{"formula": "CrGa12", "sg": "Im-3", "xc": "HSE06", "calculated E_gap [eV]": 0.00}